We ran HSE06 on r2SCAN geometries on a Zn atom (bonded to 4 O at 1.93 to 2.01 Å) in a-InGaZnO4 (cooling rate 270 K/ps) (melt-quench model no. 8, without defects) (remark: such values missed their lab check; a learned potential made the glass) and found that its C_Q (e²qQ/h) of ⁶⁷Zn is 23.2 MHz. When GaAs (F-43m) with S replacing 3.12% of the As atoms (6.9×10²⁰ cm⁻³) (neutral dopants on a regular lattice, r2SCAN cell of the dopant-free crystal, SOC off) is calculated with DFT (r2SCAN) (remark: the same calculation in HSE06 missed its lab check; the sampled k-points may miss some valleys), the Fermi level relative to the valence band maximum is 1.617 eV, the increase in the optical gap ΔEg,opt is 0.742 eV, the electron optical mass is 0.212 m0 and the intraband plasma frequency is 2.12 eV. When Ta(NH2)Br2_ad + H_ad → Ta(NH2)Br_ad + HBr_ad on TaN(10-11) (ε phase, N-terminated) is calculated with RPBE//rev-vdW-DF2 (remark: no saddle, and the path may rise further), the barrier along the proposed path, relative to the separately adsorbed reactants is 3.11 eV. When the reaction Mo(N(CH3)2)4(g) + 3 (CH3)3CNH2(g) → Mo(s) + 3 CH3C(CH2)CH3(g) + HN(CH3)2(g) + 6 HCN(g) + 10 H2(g) is calculated with CCSD(T) with measured sublimation enthalpies, the reaction enthalpy at 298 K is 9.94 eV. When an added Cl atom (bonded to 3 Al at 2.26 to 2.44 Å; 5.2 Å into the amorphous Al2O3 from the interface) at an O vacancy with added Cl (charge +1; 5.2 Å into the amorphous Al2O3 from the interface) in a stack of Al2O3 on InGaZnO4 (both amorphous) is calculated with r2SCAN ΔSCF on HSE06 geometries (remark: atoms' shifts narrowly missed their lab check; one small model of the interface), the XPS binding energy of Cl 2p3/2 from the valence-band edge of amorphous InGaZnO4, with single-line calibration to experiment is 198.56 eV. We ran DFT (r2SCAN) on a recoiling C atom in C (space group Fd-3m) (bonded to 4 C, 184-atom cell at 0 K, kicked about 3° off [100], 52° from pointing at a bonded neighbour, on a line that passes 0.2 Å from the C atom 3.5 Å ahead, one trajectory after a recoil of 32.6 eV) (remark: not checked against measurements) and found that its highest potential energy of any trajectory frame, referenced to the ideal crystal is 29.76 eV. When the reaction O-H* + HfCp(OMe)3 → O-Hf(OMe)3* + CpH (HfCp(OMe)3 = (cyclopentadienyl)trimethoxohafnium) on hydroxylated m-ZrO2(-111) with 4.5 bridging OH/nm² (1.33 nm² supercell, gas pressure 10 Pa) is calculated with transition-state theory on ωB97M-V//r2SCAN+rVV10 (remark: not checked against measurements), the Arrhenius activation energy of the gaseous product's desorption step, 250 °C is 0.62 eV and the log10 of the rate coefficient for desorption of the gaseous product in s⁻¹ at 250 °C is 9.9. We ran PBEsol + Boltzmann transport with a constant mean free path on HfPdGa (space group P-62c) (geometry optimized at the r²SCAN level) (remark: the same calculation in r2SCAN missed its lab check; so anisotropic that a polycrystal's value can lie far from the mean) and found that its normal Hall coefficient at 295 K (low field along a, negative for n-type conduction) is -5.60 ×10⁻¹⁰ m³/C, its normal Hall coefficient at 295 K in a weak magnetic field parallel to c (negative for n-type conduction) is -16.7 ×10⁻¹⁰ m³/C and its orientation-averaged normal Hall coefficient at 295 K (low field, negative for n-type conduction) is -9.28 ×10⁻¹⁰ m³/C. When a C atom (in C7H12HfN; bonded to 3 H and N; C-N 1.46 Å) of the adsorbed product of the step O-Hf(C5H5)(NMe2)2* + H2 → O-HfH(C5H5)(NMe2)* + HNMe2 (earlier: HfCp(NMe2)3 binds at O-H and loses NMe2 as HNMe2) on α-cristobalite SiO2(101) surface with 4.9 single silanol groups per nm² (surface coverage 0.61 nm⁻²) is calculated with r2SCAN ΔSCF on r2SCAN+rVV10 geometries (remark: not checked against measurements; the product may have lower forms), the ΔBE(C 1s) vs. C bonded to 3 H and 1 N in HfCp(NMe2)3(g) is 0.65 eV, the initial-state contribution to the C 1s core-level shift relative to C bonded to 3 H and N in gas-phase HfCp(NMe2)3 is 1.18 eV and the screening part of the carbon 1s core-level shift measured from C with 3 H and one N as bonded neighbours in CpHf(NMe2)3 vapour is -0.53 eV. When the gas-phase reaction CoCl2(SMe2) → CoCl2 + Me2S is calculated with r2SCAN-D4//PBE0-D3(BJ) (remark: this method missed its lab check), the DH_298 (bond dissociation enthalpy) is 98.9 kJ/mol. When the reaction Ru(CO)3(tmm·H)* + H2 → Ru(CO)2(tmm·H)(H2)* + CO on a-Al2O3 (7.2 OH/nm²) after the reaction O-H* + Ru(tmm)(CO)3 → O-Ru(CO)3(tmm·H)* (simulation cell cross-section 1.11 nm²) is calculated with rev-vdW-DF2//r2SCAN+rVV10 (remark: not checked against measurements; one patch of a glass that a learned potential made; the precursor's own reaction is doubtful; the slab has a lower form), the ΔEr for forming the adsorbed products from the non-interacting reactants is 0.98 eV, the reaction energy from the separated reactants to the separated products is 1.15 eV and the by-product desorption energy is 0.17 eV. When the gas-phase dissociative ionization e⁻ + Ru(CO)(CNMe) → Ru(CO)⁺ + CNMe + 2 e⁻ (CNMe: methyl isocyanide) is calculated with r2SCAN-D4//ωB97X-D3(BJ) (remark: not checked against measurements; a ground state's spin is unsure), the 0 K thermochemical threshold energy is 9.86 eV.